hydroxylated α-cristobalite SiO2(101) (4.9 OH/nm², single silanols), etch step (*CH2)SiF2(CH3) + HF(g) → *CH3 + SiF3(CH3)(g) (HF breaking the last Si-C back bond), cell area 1.63 nm² by r²SCAN+rVV10 => Si-F distance at the transition state (a bond that the reaction forms) 1.84 Å, C-H distance at the transition state (a bond that the reaction forms) 1.31 Å, fluorine–hydrogen separation in the transition state for the bond that breaks 1.24 Å, silicon–carbon separation in the transition state for the bond that breaks 2.06 Å, lower bound on the magnitude of the TS imaginary frequency 795 cm^-1
(100) face of silicon in the 2×1 reconstruction, with each dimer passivated by one NH2 and one H and NH2 confined to one side of the row, etch step (*Si)2(*SiH)Si(NH2) + HF(g) + H2O(g) → (*Si)(*SiH)SiF(NH2) + *SiH + H2O(g) (HF breaking the Si-Si back bond, with H2O as the proton's relay), cell area 1.18 nm² by r²SCAN+rVV10 => Si-F distance at the transition state (a bond that the reaction forms) 3.00 Å, O-H distance at the transition state (a bond that the reaction forms) 1.10 Å, Si-H distance at the transition state (a bond that the reaction forms) 1.69 Å, fluorine–hydrogen separation in the transition state for the bond that breaks 1.28 Å, oxygen–hydrogen separation in the transition state for the bond that breaks 1.57 Å, scissile Si–Si bond length in the transition-state geometry 2.72 Å
NH2/NH-terminated a-Si3N4 (4.3 NH2 nm⁻², 4.3 NH nm⁻²), etch step (*N)2SiF2 + HF(g) → (*N)SiF3 + *NH (HF breaking the Si-N back bond, with a neighbouring group of the surface as the proton's relay; once the site has reacted with 1 HF; the site also has a dative bond to *NH), at the Si that starts bonded to F at 1.64, F at 1.68, N at 1.86, N at 1.96 and N at 1.97 Å, whose 1.86 Å bond breaks, 1.16 nm² cell by r²SCAN+rVV10 (remark: one patch of a glass that a learned potential made; one site of one small amorphous model; the surface is metastable, as it has a lower form) => Si-F distance at the transition state (a bond that the reaction forms) 3.89 Å, N-H distance at the transition state (a bond that the reaction forms, shorter of two) 1.51 Å, N-H distance at the transition state (a bond that the reaction forms, longer of two) 1.83 Å, fluorine–hydrogen separation in the transition state for the bond that breaks 1.01 Å, nitrogen–hydrogen separation in the transition state for the bond that breaks 1.02 Å, silicon–nitrogen separation in the transition state for the bond that breaks 2.86 Å